Calculated properties

Calculations on initially bare InP(110), after adsorbing 8.2 Br per nm² (1.47 nm² cell) with r²SCAN+rVV10 (remark: a rebuilt layer, which a real surface needn't reach; from a provisional projection) yield a mean Br-In ICOHP (added Br bonded to 2 In) of -2.98 eV and a mean Br-In bond order ICOBI (added Br bonded to 2 In) of 0.47.

Calculations on the gas-phase protolysis YCp3 + CH3OH → Y(CH3O)Cp2 + CpH with ωB97X-D3(BJ) yield an activation entropy at 298 K and 1 bar (from separated reactants, singlet path) of -150.0 J/(mol K) and a zero-point contribution to the activation enthalpy (from separated reactants, singlet path) of -11.5 kJ/mol.

With PBEsol on r²SCAN geometries, we obtain for Os migration by the interstitial mechanism in TaN [P-62m] (remark: not checked against measurements; may not be converged with the cell's size) a solution energy at the highest saddle (against bulk Os) of 11.28 eV.

Calculations on a pair made of a platinum substitutional and lithium in an interstitial position in silicon-I (total spin moment of 0 μB in the +1 charge state and 1 μB in the 0 charge state) with HSE06 (remark: the spin is unsure; such energies were too low in their lab check) yield a vertical emission energy if radiative (electron capture at charge +1) of 0.54 eV, a vertical photoionization energy (electron release from charge 0) of 0.74 eV, a vertical emission energy if radiative (hole capture at charge 0) of 0.40 eV and a vertical photoionization energy (hole release from charge +1) of 0.60 eV.

With r²SCAN+rVV10, we obtain for one Cs atom on a free-standing octahedral (1T) HfSe2 monolayer missing one Se atom from the upper face and a nearest Se atom from the lower face (at the top of the penetration barrier) (remark: the spin state depends on the k-mesh) a Hirshfeld moment of Cs of 0.03 μB and a net spin moment of 3 μB.

Calculations on a Ta atom (in Cl4Ta; bonded to 4 Cl, and to 3 Pt of the surface) of the adsorbed product of the step TaCl5 → TaCl4* + Cl* on bare Pt(111) (coverage 0.94 per nm²) with r²SCAN ΔSCF on r²SCAN+rVV10 geometries (remark: its lab check passed, but had no case like this; the program warned about the relaxation's electronic state; its calibration, in a metal, may not carry over; the product may have lower forms; less sure for a transition metal in a compound) yield a core-level Ta 4f7/2 binding energy (from the Fermi level, calibrated to one measured line) of 24.76 eV.

Calculations on an unsupported 7-cation-layer slab model of the (0001) surface of α-Al2O3 (corundum, R-3c) (indexed on a 4.8 × 4.8 × 13.0 Å cell, 2×2 cell, bare, doped with 2 N for O and 1 O vacancy per 78 Å² cell, dopants in the second cation layer) with r²SCAN on r²SCAN+rVV10 geometries (remark: the same calculation in r2SCAN+rVV10 missed its lab check; includes a move of the O vacancy to the surface) yield a segregation energy from the film's middle (negative if favorable) of -0.980 eV per N.

With r2SCAN, we obtain for an In atom (bonded to 5 O; to 6 O without the defect; 2.31 Å from the defect) at an O vacancy holding one H (charge +1; as H on metal; the missing O was bonded to 3 In; nearest metals In at 1.9 Å, In at 2.1 Å, In at 2.3 Å, In at 3.1 Å and Ga at 3.3 Å) in amorphous In-Ga-Zn oxide (In:Ga:Zn = 2:1:1) (remark: such values missed their lab check, which had only other elements; a learned potential made the glass) a quadrupole coupling C_Q of ¹¹⁵In of 222 MHz and a field-gradient asymmetry η of 0.64.